Computed values

Q: What does r²SCAN give for Mg2Cu in Fddd?
A: The one-dimensional r.m.s. amplitude of vibration of magnesium atoms at 298 K is 0.107 Å and the one-dimensional r.m.s. amplitude of vibration of copper atoms at 298 K is 0.098 Å.

Q: What does r²SCAN with spin–orbit coupling give for P3PrZn3 in #194 (remark: The undoped crystal's own electrons and holes change the coefficient by 10 μV/K or more up to 10¹⁹ per cm³ at 300 K, up to 10²⁰ at 600 K and up to 10²⁰ at 900 K, and the second set's often at heavier doping and lower temperature too. Those values, of which some even have their sign reversed, hang on the gap, and on giving electrons and holes the same relaxation time. r2SCAN usually makes a gap too narrow. In the DFT code and without spin-orbit coupling, HSE06 gives these bands a gap of 0.46 eV)?
A: The intrinsic Seebeck coefficient along the a axis at 300 K is -52 uV/K, the intrinsic Seebeck coefficient along the a axis at 600 K is -50 uV/K and the intrinsic Seebeck coefficient along the a axis at 900 K is -58 uV/K.